Calculated properties

monoclinic V4Pd4AgAu3 (C2) was studied in r2SCAN, where its density of electronic states g(E) within roughly 0.4 eV on either side of the Fermi level equals 0.854 states/eV per atom, its spin polarization near the Fermi level equals 34.15 % and its maximum local spin moment equals 1.478 μB.
triclinic CaZn3O4 (P1) (P1 order with 42% unlike pairs) was studied in vdW-DF, where its ΔEf equals -2.02 eV/atom.
tetragonal BaTa4O6 (P4/mmm) was studied in r2SCAN, where its C33 equals 339.5 GPa, its C44 equals 113.3 GPa, its νH equals 0.245, its longitudinal wave speed cL in a polycrystal equals 6.016 km s⁻¹, its S-wave velocity of the polycrystalline material equals 3.497 km s⁻¹ and its elastic-constant Debye temperature TD equals 490.6 K.
Within PBEsol, monoclinic Y3Al3In2N8 (P2/m) is found to have an average volume per atom of 12.1 Å³/atom.
W2MoS2Se2Te2 (P3m1) was studied in PBEsol+DMFT, where its maximum long-time d-shell magnetic moment in the paramagnetic phase equals 0.000 μB, its largest instantaneous d-shell moment m_inst equals 1.761 μB and its quasiparticle mass enhancement 1/Z equals 1.012.
Within rVV10, triclinic C16H4Br4N4 (P-1) (+3.6% biaxial strain in the (100) plane, other dimensions held) is found to have an E_strained − E_unstrained of 4.322 meV atom⁻¹ and a ⟨σ∥⟩ (tension positive) of 1.144 GPa.
Within HSE06, cubic MgSn3 (Pm-3m) (remark: doubtful) is found to have a ⟨vF⟩ of 9.560 10⁵ m/s.
monoclinic ordered Hf0.5Zr0.5O2 (P21/c) was studied in LDA (remark: doubtful: it includes the strain energy of another functional's geometry), where its ΔEf equals -3.84 eV/atom.